r2SCAN+rVV10 predicts that TlCu2OsCl8 (P-1, triclinic) has a V/N of 24.2 Å³/atom. r2SCAN+rVV10 gives C14H16N2O2S (P-1, triclinic) a V/N of 8.9 Å³/atom.